When the band of the Ge-B stretch of BH2 bonded to two Ge (mixed with the skeletal bend at GeH bonded to B, Ge and two Si; the higher in wavenumber of 2 such; one mode per cell) at the reacting site after the step BH3(g) → BH2* + H* (at the two atoms of one dimer (bare Ge and bare Ge)) on adsorbate-free Si(001)-(2x1) (2.4 nm² supercell) is calculated with r2SCAN+rVV10 (remark: the product may have lower forms), the average bond length for the stretching mode is 1.980 Å, the bond-parallel Cartesian force constant k∥ between the two bonded atoms is 11.8 eV/Å² and the weight of the assigned motion in the band is 58 %.

We ran r2SCAN+rVV10 on the band of the Si-N stretch of NH2 bonded to Si (mixed with the motion of the slab's own bonds; 3 modes per cell) at the reacting site before the step N-H* + Hf(OMe)4 → N-Hf(OMe)3* + MeOH on β-Si3N4(0001) with 6.0 NH2 and 6.0 NH per nm² (1.5 nm² cell) and found that its average bond length for the stretching mode is 1.728 Å, its bond-parallel Cartesian force constant k∥ between the two bonded atoms is 20.2 eV/Å² and its weight of the assigned motion in the band is 66 %.

We ran PBEsol on the band of the antisymmetric C-H stretch of CH3 bonded to Si (4 modes per cell) at the reacting site after the step O-H* + SiMe3(NMe2) → O-SiMe2(NMe2)* + CH4 on amorphous SiO2 with 4.1 OH per nm² (1.5 nm² cell) (remark: one small patch, and a learned potential made the glass; the product may have lower forms) and found that its average bond length for the stretching mode is 1.104 Å.

We ran rev-vdW-DF2 on the band of the Al-N stretch of NH2 bonded to Al (mixed with the motion of the slab's own bonds; 2 modes per cell) at the reacting site before the step N-H* + Hf(NEtMe)4 → N-Hf(NEtMe)3* + HNEtMe on AlN(10-10) passivated with one NH2 group on every outermost Al and one H atom on every outermost N (0.9 nm² supercell) and found that its average bond length for the stretching mode is 1.844 Å.

When the band of the Al-O stretch of OH bonded to two Al (mixed with the motion of the slab's own bonds; one mode per cell) at the reacting site after the step O-H* + SiMe2(NMe2)2 → O-SiMe2(NMe2)* + HNMe2 on (0001)-oriented α-Al2O3 with a hydroxylated surface (15.3 bridging OH sites/nm²) (1.4 nm² supercell) is calculated with r2SCAN+rVV10 (remark: the product may have lower forms), the average bond length for the stretching mode is 1.812 Å and the bond-parallel Cartesian force constant k∥ between the two bonded atoms is 11.2 eV/Å².

We ran PBEsol on the band of the O-H stretch of hydrogen-bonded OH bonded to two Hf (one mode per cell) at the reacting site before the step O-H* + ZnEt2 → O-ZnEt* + C2H6 on hydroxylated (-111) face of monoclinic-phase HfO2 with singly coordinated OH at 2.3 nm⁻² and bridging OH at 2.3 nm⁻² (1.3 nm² supercell) and found that its average bond length for the stretching mode is 1.030 Å.